{"compound": "W2MoSe3STe2", "space_group": "Cm, monoclinic", "method": "DFT-LDA", "remark": "doubtful: it includes the strain energy of another functional's geometry", "mixing energy relative to W2MoS4Te2 and W2MoSe4Te2 in the Cm structure [meV/atom]": 0.819}
{"compound": "In7P5As2", "space_group": "I-4m2, tetragonal", "system": "Pb on the In site (site 2 of 4), 1 out of 14", "method": "GGA-PBEsol", "remark": "doubtful", "substitution energy E_sub [eV]": 1.22}
{"compound": "Ni6In2C (nickel indium carbide)", "space_group": "P4/mmm, tetragonal", "system": "Ge on the C site, 1 out of 4", "method": "GGA-PBEsol", "substitution energy E_sub [eV]": 0.62}
{"compound": "Zr6Co4AgAu", "space_group": "I4/mmm", "method": "MACE-MPA-0 (machine-learned potential)", "B0 [GPa]": 121}
{"compound": "Sr2CaMgCu4P4", "space_group": "C2/m, monoclinic", "method": "PET-OMAD-S (machine-learned potential)", "polycrystalline shear wave velocity [km s⁻¹]": 3.113, "Debye temperature from elastic constants [K]": 391.2}
{"compound": "zinc-blende BeS", "space_group": "F-43m, cubic", "method": "PBEsol+SOC", "calculated largest spacing between adjacent energy levels near the Fermi level [eV]": 2.928, "calculated E_LUMO − E_HOMO [eV]": 2.928, "measured": "band gap 5.5 eV"}
{"compound": "GdNiAl", "space_group": "P-62m", "method": "SevenNet-0 (machine-learned potential)", "polycrystalline shear modulus in the Voigt-Reuss-Hill approximation [GPa]": 21.98, "Hill-averaged Young's modulus [GPa]": 61.06, "c11 [GPa]": 118.1, "c12 [GPa]": 70.90, "c13 [GPa]": 84.94, "c33 [GPa]": 107.2}
{"compound": "α-PbO2", "space_group": "Pbcn, orthorhombic", "system": "Mg on the Pb site, doped with 12.5% magnesium", "method": "LAK", "calculated E_LUMO − E_HOMO [eV]": 0.000}
{"compound": "Hf-Ta-Rh-Zn compound HfTa2Rh3Zn6", "space_group": "Cmm2, orthorhombic", "method": "GGA-PBEsol", "longitudinal acoustic velocity (polycrystalline average) [km s⁻¹]": 4.484, "polycrystalline shear wave velocity [km s⁻¹]": 2.282, "Debye temperature from elastic constants [K]": 309.9}
{"compound": "Rb4HCl2Br", "space_group": "P2/m, monoclinic", "system": "neutral vacant Cl site (site 2 of 2), simulation box of 32 atoms", "method": "r2SCAN+D3(BJ)-ATM", "calculated largest spacing between adjacent energy levels near the Fermi level [eV]": 2.546, "calculated E_LUMO − E_HOMO [eV]": 0.746}
{"compound": "BaCuAs (barium copper arsenide)", "space_group": "I4_1md, tetragonal", "system": "(100) surface plane, d_slab = 4.4 Å", "method": "r²SCAN", "valence band maximum below the vacuum level [eV]": 1.59}
{"compound": "VSnS2Se2", "space_group": "Pm, monoclinic", "system": "two-dimensional (2D) nanosheet, 1 layer thick", "method": "rev-vdW-DF2", "enthalpy of formation [eV/atom]": -0.48}
{"compound": "ordered PbS0.75Te0.25", "space_group": "Pm, monoclinic", "system": "neutral Te interstitial, simulation box of 32 atoms", "method": "DFT-LDA", "calculated largest spacing between adjacent energy levels near the Fermi level [eV]": 0.334, "calculated E_LUMO − E_HOMO [eV]": 0.334}
{"compound": "LaLuNb2O8 (lanthanum lutetium niobium oxide)", "space_group": "P2, monoclinic", "system": "F on the O site (site 1 of 4), 1 out of 16", "method": "GGA-PBEsol", "remark": "doubtful: the cell isn't fully relaxed", "total spin magnetic moment of the cell [μB]": 0.163, "maximum site-projected spin moment [μB]": 0.021}
{"compound": "ordered Ga0.5Al0.5P0.75As0.25", "space_group": "P1, triclinic", "system": "neutral Ga-on-P antisite defect (site 6 of 6), 32-atom host supercell, chemical potentials taken from the elemental phases", "method": "r²SCAN", "remark": "doubtful", "formation energy E_f [eV]": 3.78}
{"compound": "AgTl2VCl6 (silver thallium vanadium chloride)", "system": "(10-10)-cut slab, approximately 12 Å thick, indexed in the ordered unit cell, with F on the outermost Cl sites", "method": "HSE", "remark": "doubtful", "calculated energy gap [eV]": 3.06}
{"compound": "PdTe2 (palladium telluride)", "space_group": "Pnma, orthorhombic", "system": "neutral interstitial C, simulation box of 24 atoms", "method": "r2SCAN+SOC", "electronic density of states near the Fermi level (within about 0.4 eV) [states/eV per atom]": 0.418}
{"compound": "CdHg5Te6 (cadmium mercury telluride)", "space_group": "P3m1, trigonal", "system": "neutral vacant Hg site (site 1 of 5), 36-atom host supercell, chemical potentials taken from the elemental phases", "method": "r²SCAN", "remark": "doubtful", "formation energy E_f [eV]": 1.65}
{"compound": "Pb2SSe", "space_group": "Pm", "system": "P substituting for S (site 1 of 3), 1 in 12", "method": "DFT-LDA", "remark": "doubtful: it includes the strain energy of another functional's geometry", "substitution energy E_sub [eV]": 1.46}
{"compound": "Ca-Mg-In-Ga compound Ca3Mg3In2Ga", "space_group": "P-62m, hexagonal", "system": "(10-10) surface plane, d_slab = 6.9 Å", "method": "HSE12", "remark": "doubtful", "electronic density of states near the Fermi level (within about 0.2 eV) [states/eV per atom]": 0.603}
{"compound": "GaAl3B2P6", "space_group": "C2", "system": "As substituting for P (next to 2 Al and 2 B), 1 in 18", "method": "r²SCAN", "calculated largest spacing between adjacent energy levels near the Fermi level [eV]": 1.094, "calculated E_LUMO − E_HOMO [eV]": 1.094}
{"compound": "Cs2NiAs2", "space_group": "C2/c", "method": "r²SCAN", "calculated largest spacing between adjacent energy levels near the Fermi level [eV]": 0.616, "calculated E_LUMO − E_HOMO [eV]": 0.616}
{"compound": "MgIrZn", "space_group": "C2/m", "system": "neutral Mg-on-Zn antisite, 36-atom cell, from the pure elements", "method": "PET-OMAD-S (machine-learned potential)", "formation energy E_f [eV]": 0.47}
{"compound": "Hf6C5", "space_group": "R-3m", "system": "neutral Hf vacancy (site 3 of 3), 33-atom cell, C-rich", "method": "AM05", "remark": "doubtful: it includes the strain energy of another functional's geometry", "formation energy E_f [eV]": 4.36}
{"compound": "BeAg2SnS4 (beryllium silver tin sulfide)", "space_group": "I-4, tetragonal", "method": "GGA-PBEsol", "volume [Å^3/atom]": 20.6}
{"compound": "MgRh2Al", "space_group": "P4/mmm", "system": "(110) surface, 6.4 Å film", "method": "SCAN+rVV10", "work function Φ [eV]": 4.58}
{"compound": "TaWReS6 (tantalum tungsten rhenium sulfide)", "system": "Cl on the S site (next to 1 Re and 2 W) in a sheet, 1 out of 30", "method": "HSE", "remark": "doubtful", "E_vac − E_CBM [eV]": 4.25}
{"compound": "Hf-Fe-Sn compound Hf2Fe3Sn", "space_group": "P6_3/mmc, hexagonal", "system": "neutral vacant Hf site, simulation box of 36 atoms", "method": "GGA-PBEsol", "electronic density of states near the Fermi level (within about 0.4 eV) [states/eV per atom]": 0.710, "spin polarization ratio near the Fermi energy [%]": -11.60, "maximum site-projected spin moment [μB]": 1.658}
{"compound": "Ta3V2N5 (tantalum vanadium nitride)", "space_group": "P-6m2, hexagonal", "system": "neutral vacant N site (site 3 of 3), simulation box of 40 atoms", "method": "TASK", "electronic density of states near the Fermi level (within about 0.4 eV) [states/eV per atom]": 0.158}
{"compound": "ScCoFeGe2 (scandium cobalt iron germanide)", "space_group": "I-4m2, tetragonal", "system": "(100) surface plane, d_slab = 5.8 Å", "method": "PBEsol+DMFT", "calculated energy gap [eV]": 0.00}
{"compound": "Li6UO6", "space_group": "R-3m", "system": "(10-11) surface, 15.5 Å film", "method": "TASK", "E_vac − E_CBM [eV]": 2.01}
{"compound": "InGa3As3Sb", "space_group": "Amm2", "system": "neutral Cu interstitial, 32-atom cell", "method": "HSE", "calculated largest spacing between adjacent energy levels near the Fermi level [eV]": 0.505, "calculated E_LUMO − E_HOMO [eV]": 0.000}